First-principles data

According to HSE, Zr_i diffusion in alpha-quartz GeO2 [P3121] (path: the lowest for long-range travel along one line, charge +2) (remark: not checked against measurements) has a lowest principal value of the migration dipole tensor, P_saddle − ⟨P_ground⟩ with the ground state averaged over its orientations (positive when it dilates the lattice) of -2.5 eV, a middle principal value of the elastic dipole difference between the transition state and the orientational average of the ground state, positive for expansion of 2.4 eV and a max. principal value of the migration dipole tensor, transition state minus orientational average of the ground state (> 0 for expansion) of 4.9 eV.
At the r²SCAN level, Ag_i diffusion in m-ZrO2 (path: the lowest for long-range travel, charge +2) (remark: a rival form or path lies close; the supercell may bias an open shell's anisotropy; not checked against measurements) shows a lowest principal value of the migration dipole tensor, P_saddle − ⟨P_ground⟩ with the ground state averaged over its orientations (positive when it dilates the lattice) of 9.9 eV, a middle principal value of the elastic dipole difference between the transition state and the orientational average of the ground state, positive for expansion of 11.3 eV and a max. principal value of the migration dipole tensor, transition state minus orientational average of the ground state (> 0 for expansion) of 20.5 eV.
At the HSE level, K_i diffusion in cubic BAs (path: the lowest for long-range travel, charge +1) (remark: not checked against measurements) shows a lowest principal value of the migration dipole tensor, P_saddle − ⟨P_ground⟩ with the ground state averaged over its orientations (positive when it dilates the lattice) of -11.8 eV, a middle principal value of the elastic dipole difference between the transition state and the orientational average of the ground state, positive for expansion of -6.1 eV and a max. principal value of the migration dipole tensor, transition state minus orientational average of the ground state (> 0 for expansion) of 20.8 eV.
At the HSE level, diffusion of the In_Ca-Vac_Ca complex in fluorite CaF2 (path: the lowest for long-range travel, charge -1) (remark: not checked against measurements) shows a lowest principal value of the migration dipole tensor, P_saddle − ⟨P_ground⟩ with the ground state averaged over its orientations (positive when it dilates the lattice) of 5.0 eV, a middle principal value of the elastic dipole difference between the transition state and the orientational average of the ground state, positive for expansion of 13.0 eV and a max. principal value of the migration dipole tensor, transition state minus orientational average of the ground state (> 0 for expansion) of 14.9 eV.
At the r²SCAN level, diffusion of the Ca_Sc-Vac_Sc complex in cubic Sc2O3 [Ia-3] (path: the lowest for long-range travel, charge -4) (remark: the pair may not be bound; a rival form or path lies close; not checked against measurements) shows a lowest principal value of the migration dipole tensor, P_saddle − ⟨P_ground⟩ with the ground state averaged over its orientations (positive when it dilates the lattice) of -7.9 eV, a middle principal value of the elastic dipole difference between the transition state and the orientational average of the ground state, positive for expansion of 3.9 eV and a max. principal value of the migration dipole tensor, transition state minus orientational average of the ground state (> 0 for expansion) of 6.5 eV.
According to r²SCAN, Ag_i diffusion in BN [F-43m] (path: the lowest for long-range travel, charge 0) (remark: not checked against measurements) has a lowest principal value of the migration dipole tensor, P_saddle − ⟨P_ground⟩ with the ground state averaged over its orientations (positive when it dilates the lattice) of -28.0 eV, a middle principal value of the elastic dipole difference between the transition state and the orientational average of the ground state, positive for expansion of -1.6 eV and a max. principal value of the migration dipole tensor, transition state minus orientational average of the ground state (> 0 for expansion) of 29.9 eV.
According to GGA-PBEsol, Pt_i diffusion in C [Fd-3m] (path: the lowest for long-range travel, charge 0) (remark: a rival form or path lies close; the same calculation in r2SCAN missed its lab check) has a lowest principal value of the migration dipole tensor, P_saddle − ⟨P_ground⟩ with the ground state averaged over its orientations (positive when it dilates the lattice) of -17.3 eV, a middle principal value of the elastic dipole difference between the transition state and the orientational average of the ground state, positive for expansion of -4.1 eV and a max. principal value of the migration dipole tensor, transition state minus orientational average of the ground state (> 0 for expansion) of 30.1 eV.
According to RPBE, diffusion of the Mo_Pt-Vac_Pt complex in face-centered cubic Pt (path: the lowest for long-range travel) (remark: an unconfirmed saddle; the same calculation in PBEsol missed its lab check) has a lowest principal value of the migration dipole tensor, P_saddle − ⟨P_ground⟩ with the ground state averaged over its orientations (positive when it dilates the lattice) of 1.4 eV, a middle principal value of the elastic dipole difference between the transition state and the orientational average of the ground state, positive for expansion of 4.2 eV and a max. principal value of the migration dipole tensor, transition state minus orientational average of the ground state (> 0 for expansion) of 11.8 eV.
At the HSE level, diffusion of the Sb_Si-Vac_Si complex in 3C-SiC [F-43m] (path: the lowest for long-range travel, charge 0) (remark: not checked against measurements) shows a lowest principal value of the migration dipole tensor, P_saddle − ⟨P_ground⟩ with the ground state averaged over its orientations (positive when it dilates the lattice) of 5.3 eV, a middle principal value of the elastic dipole difference between the transition state and the orientational average of the ground state, positive for expansion of 20.7 eV and a max. principal value of the migration dipole tensor, transition state minus orientational average of the ground state (> 0 for expansion) of 28.4 eV.
According to HSE, Pt_i diffusion in cubic Y2O3 [Ia-3] (path: the lowest for long-range travel, charge 0) (remark: not checked against measurements) has a lowest principal value of the migration dipole tensor, P_saddle − ⟨P_ground⟩ with the ground state averaged over its orientations (positive when it dilates the lattice) of -17.4 eV, a middle principal value of the elastic dipole difference between the transition state and the orientational average of the ground state, positive for expansion of -7.3 eV and a max. principal value of the migration dipole tensor, transition state minus orientational average of the ground state (> 0 for expansion) of 2.3 eV.
According to HSE, diffusion of the Cl_O-Vac_O complex in theta-Al2O3 (path: the lowest for long-range travel along one line, charge +1) (remark: a rival form or path lies close; not checked against measurements) has a lowest principal value of the migration dipole tensor, P_saddle − ⟨P_ground⟩ with the ground state averaged over its orientations (positive when it dilates the lattice) of -9.6 eV, a middle principal value of the elastic dipole difference between the transition state and the orientational average of the ground state, positive for expansion of 8.1 eV and a max. principal value of the migration dipole tensor, transition state minus orientational average of the ground state (> 0 for expansion) of 13.4 eV.
At the HSE level, Ag_i diffusion in sinoite (Si2N2O) (path: the lowest for long-range travel along one line, charge 0) (remark: the supercell may bias an open shell's anisotropy; not checked against measurements) shows a lowest principal value of the migration dipole tensor, P_saddle − ⟨P_ground⟩ with the ground state averaged over its orientations (positive when it dilates the lattice) of -2.5 eV, a middle principal value of the elastic dipole difference between the transition state and the orientational average of the ground state, positive for expansion of 1.2 eV and a max. principal value of the migration dipole tensor, transition state minus orientational average of the ground state (> 0 for expansion) of 4.2 eV.
According to HSE, diffusion of the Cl_O-Vac_O complex in ZrSiO4 [I41/amd] (path: the lowest for long-range travel, charge +1) (remark: not checked against measurements) has a lowest principal value of the migration dipole tensor, P_saddle − ⟨P_ground⟩ with the ground state averaged over its orientations (positive when it dilates the lattice) of -11.2 eV, a middle principal value of the elastic dipole difference between the transition state and the orientational average of the ground state, positive for expansion of -3.7 eV and a max. principal value of the migration dipole tensor, transition state minus orientational average of the ground state (> 0 for expansion) of 13.8 eV.
At the HSE level, Zn migration by the interstitial mechanism in wurtzite BeO [P63mc] (path: the lowest for long-range travel within one plane, charge 0) (remark: a rival form or path lies close; not checked against measurements) shows a lowest principal value of the migration dipole tensor, P_saddle − ⟨P_ground⟩ with the ground state averaged over its orientations (positive when it dilates the lattice) of -2.7 eV, a middle principal value of the elastic dipole difference between the transition state and the orientational average of the ground state, positive for expansion of 2.5 eV and a max. principal value of the migration dipole tensor, transition state minus orientational average of the ground state (> 0 for expansion) of 8.1 eV.
At the GGA-PBEsol level, As migration by the vacancy mechanism in theta-TaN [P-6m2] (path: the lowest for long-range travel within one plane, on N's site, paired with a vacancy of N) (remark: a rival form or path lies close; a doubtful electronic state; not checked against measurements) shows a lowest principal value of the migration dipole tensor, P_saddle − ⟨P_ground⟩ with the ground state averaged over its orientations (positive when it dilates the lattice) of -1.9 eV, a middle principal value of the elastic dipole difference between the transition state and the orientational average of the ground state, positive for expansion of 1.0 eV and a max. principal value of the migration dipole tensor, transition state minus orientational average of the ground state (> 0 for expansion) of 10.4 eV.
At the GGA-PBEsol level, O migration by the interstitial mechanism in ZnTe [F-43m] (path: the lowest for long-range travel, charge 0) (remark: not checked against measurements) shows a lowest principal value of the migration dipole tensor, P_saddle − ⟨P_ground⟩ with the ground state averaged over its orientations (positive when it dilates the lattice) of -1.1 eV, a middle principal value of the elastic dipole difference between the transition state and the orientational average of the ground state, positive for expansion of -0.5 eV and a max. principal value of the migration dipole tensor, transition state minus orientational average of the ground state (> 0 for expansion) of 1.6 eV.
At the r²SCAN level, Mn_i diffusion in zinc-blende AlAs (path: the lowest for long-range travel, charge +2) (remark: not checked against measurements) shows a lowest principal value of the migration dipole tensor, P_saddle − ⟨P_ground⟩ with the ground state averaged over its orientations (positive when it dilates the lattice) of 0.0 eV, a middle principal value of the elastic dipole difference between the transition state and the orientational average of the ground state, positive for expansion of 2.7 eV and a max. principal value of the migration dipole tensor, transition state minus orientational average of the ground state (> 0 for expansion) of 2.7 eV.
At the r²SCAN level, As_i diffusion in rhombohedral perovskite LaAlO3 (path: the lowest for long-range travel, charge +3) (remark: rough, as the host's stress is far from linear; an unconfirmed saddle; not checked against measurements) shows a lowest principal value of the migration dipole tensor, P_saddle − ⟨P_ground⟩ with the ground state averaged over its orientations (positive when it dilates the lattice) of -9.3 eV, a middle principal value of the elastic dipole difference between the transition state and the orientational average of the ground state, positive for expansion of -4.8 eV and a max. principal value of the migration dipole tensor, transition state minus orientational average of the ground state (> 0 for expansion) of 12.9 eV.
According to r²SCAN, Cl migration by the interstitial mechanism in zinc-blende ZnS [F-43m] (path: the lowest for long-range travel, charge +1) (remark: a rival form or path lies close; not checked against measurements) has a lowest principal value of the migration dipole tensor, P_saddle − ⟨P_ground⟩ with the ground state averaged over its orientations (positive when it dilates the lattice) of -2.2 eV, a middle principal value of the elastic dipole difference between the transition state and the orientational average of the ground state, positive for expansion of -1.6 eV and a max. principal value of the migration dipole tensor, transition state minus orientational average of the ground state (> 0 for expansion) of 2.3 eV.
At the r²SCAN level, Pt_i diffusion in zinc-blende InP [F-43m] (path: the lowest for long-range travel, charge 0) (remark: this method missed its lab check) shows a lowest principal value of the migration dipole tensor, P_saddle − ⟨P_ground⟩ with the ground state averaged over its orientations (positive when it dilates the lattice) of -4.3 eV, a middle principal value of the elastic dipole difference between the transition state and the orientational average of the ground state, positive for expansion of -3.7 eV and a max. principal value of the migration dipole tensor, transition state minus orientational average of the ground state (> 0 for expansion) of 4.0 eV.